Calculated properties

Formula	Symmetry	Case	Method	Remark	Result
Ta5W2C7	R-3m	at 10 GPa	PBE	-	D(E) averaged from about 0.4 eV below to about 0.4 eV above EF 0.356 states/eV per atom
Zr3Si	P42/n	-	PBEsol	-	D(E) averaged from about 0.4 eV below to about 0.4 eV above EF 0.969 states/eV per atom
La3In4Ge	I4/mcm	+0.75% biaxial strain in the (110) plane	PBEsol	-	D(E) averaged from about 0.4 eV below to about 0.4 eV above EF 0.625 states/eV per atom; strain energy per atom 0.550 meV/atom; average in-plane stress (tensile positive) 0.411 GPa
Hf3NbFe8	P3m1	-1.6% uniaxial strain along [0001]	PBE	-	D(E) averaged from about 0.4 eV below to about 0.4 eV above EF 1.030 states/eV per atom; degree of spin polarisation around EF -9.51 %; maximum local spin moment 1.747 Bohr magnetons; strain energy per atom 2.682 meV/atom; axial stress under uniaxial loading (tensile positive) -3.872 GPa
TaVSi4	P2	+2% biaxial strain in the (100) plane	PBE	-	D(E) averaged from about 0.4 eV below to about 0.4 eV above EF 0.397 states/eV per atom
cadmium telluride (CdTe)	P63/mmc	-	PBEsol	doubtful	D(E) averaged from about 0.4 eV below to about 0.4 eV above EF 0.218 states/eV per atom
La3FeAl2O9	Cmmm	+3% biaxial strain in the (001) plane	LDA	-	D(E) averaged from about 0.4 eV below to about 0.4 eV above EF 0.155 states/eV per atom; degree of spin polarisation around EF -66.07 %; maximum local spin moment 3.503 Bohr magnetons
Ba2Au3Bi3O8	R32	-	PBE	-	D(E) averaged from about 0.4 eV below to about 0.4 eV above EF 0.332 states/eV per atom